DFT results

| Crystal | Symmetry | Functional | Remark | Result |
|---|---|---|---|---|
| K2I3Cl | P-1 | PBEsol+D3 | doubtful | harmonic average of the effective mass of holes over crystal directions 0.721 mₑ |
| Cu2SbAsS8 | C2 | r²SCAN+D3(BJ)-ATM+SOC | - | harmonic average of the effective mass of holes over crystal directions 1.797 mₑ |
| Zn2ScSbO6 | R3 | GGA-PBEsol | - | harmonic average of the effective mass of holes over crystal directions 3.643 mₑ; Voigt–Reuss–Hill shear modulus 77.47 GPa; polycrystalline Young's modulus (Hill) 203.5 GPa; C11 310.1 GPa; C12 147.9 GPa |
| AlGaCaS4 | Cmcm | r²SCAN+rVV10 | doubtful | harmonic average of the effective mass of holes over crystal directions 1.341 mₑ |
| Al3CuP2Se2 | P-4m2 | r²SCAN+D3(BJ)-ATM | - | harmonic average of the effective mass of holes over crystal directions 0.665 mₑ |
| KHI2 | P63/mmc | r²SCAN | - | harmonic average of the effective mass of holes over crystal directions 1.039 mₑ; highest Γ-point phonon frequency of the simulation cell 1286 1/cm |
| Y2Se2Te | P-3m1 | r²SCAN | - | harmonic average of the effective mass of holes over crystal directions 0.323 mₑ |
| Ca2Rb2H4ClF | I4/mmm | SG4 | - | harmonic average of the effective mass of holes over crystal directions 0.793 mₑ |
| Cs4H4S2TeSe | Cm | HLE17 | doubtful | harmonic average of the effective mass of holes over crystal directions 1.594 mₑ |
| AuMgCsS2 | Cmme | r²SCAN | doubtful | harmonic average of the effective mass of holes over crystal directions 0.510 mₑ |
| GaSeI | C2/m | r²SCAN+D3(BJ) | - | harmonic average of the effective mass of holes over crystal directions 0.623 mₑ |
| Ba4AsSe2F | P2/m | GGA-PBEsol | - | harmonic average of the effective mass of holes over crystal directions 0.371 mₑ; Voigt–Reuss–Hill shear modulus 18.08 GPa; polycrystalline Young's modulus (Hill) 46.11 GPa; ν_VRH 0.275; longitudinal wave velocity of the polycrystalline aggregate 3.405 km/s |
| AlIn3SbAs3 | Amm2 | r²SCAN | doubtful: the gap is so narrow that the bands may be inverted | harmonic average of the effective mass of holes over crystal directions 0.076 mₑ |
| Pb5SrSe6 | C2/m | r²SCAN | - | harmonic average of the effective mass of holes over crystal directions 0.329 mₑ |
| CdMg4S4Se | I-4m2 | SCAN+rVV10 | doubtful | harmonic average of the effective mass of holes over crystal directions 0.650 mₑ |
| SiGeN2 | Pmn21 | r²SCAN+D3(BJ) | - | harmonic average of the effective mass of holes over crystal directions 0.370 mₑ; highest Γ-point phonon frequency of the simulation cell 994.9 1/cm; SiN–GeN mixing energy (Pnnm endmembers as reference) -17.31 meV atom⁻¹ |
| Ga4PAsSb2 | I-4 | r²SCAN | - | harmonic average of the effective mass of holes over crystal directions 0.131 mₑ |
| Al3In5Sb8 | Cm | GGA-PBEsol | doubtful: the gap is so narrow that the bands may be inverted | harmonic average of the effective mass of holes over crystal directions 0.052 mₑ |
| BeHgS2 | Pmc21 | AM05 | - | harmonic average of the effective mass of holes over crystal directions 0.465 mₑ |
| AlLuBr6 | C2 | GAM | - | harmonic average of the effective mass of holes over crystal directions 1.415 mₑ |
| WZnN2 | P6_3/mmc | LDA | doubtful: the gap is so narrow that the bands may be inverted | harmonic average of the effective mass of holes over crystal directions 0.661 mₑ |
| CaZn2O3 | Immm | HLE17 | doubtful | harmonic average of the effective mass of holes over crystal directions 1.362 mₑ |
| TiZrPt2S4Se4 | C2/m | r²SCAN+D3(BJ) | doubtful | harmonic average of the effective mass of holes over crystal directions 0.258 mₑ |
| BaZnSi2N4 | I-4 | GGA-PBEsol | - | harmonic average of the effective mass of holes over crystal directions 1.295 mₑ |
| InLuRbFrI6 | F-43m | LDA | - | harmonic average of the effective mass of holes over crystal directions 0.485 mₑ |
| TlPtHfLi | F-43m | GGA-PBEsol | - | harmonic average of the effective mass of holes over crystal directions 0.484 mₑ; Voigt–Reuss–Hill shear modulus 58.14 GPa; polycrystalline Young's modulus (Hill) 152.4 GPa; C11 174.3 GPa; C12 114.5 GPa |
| Ca3AsBrCl2 | P4/mmm | r²SCAN | - | harmonic average of the effective mass of holes over crystal directions 0.435 mₑ |
| Hg3Mg2Te5 | I-4m2 | LDA | - | harmonic average of the effective mass of holes over crystal directions 0.114 mₑ |
| Zn2HgCd3Se6 | Cm | r²SCAN | - | harmonic average of the effective mass of holes over crystal directions 0.216 mₑ; highest Γ-point phonon frequency of the simulation cell 211.6 1/cm |
| AgLaMgP2 | P3m1 | LDA | - | harmonic average of the effective mass of holes over crystal directions 0.347 mₑ; Voigt–Reuss–Hill shear modulus 47.04 GPa; polycrystalline Young's modulus (Hill) 119.3 GPa; C11 158.0 GPa; C12 49.54 GPa |
| Cu2SrSiSSe3 | P1 | r²SCAN | - | harmonic average of the effective mass of holes over crystal directions 0.902 mₑ |
| Al2Ga2As3Sb | Cmm2 | HLE17 | - | harmonic average of the effective mass of holes over crystal directions 0.156 mₑ |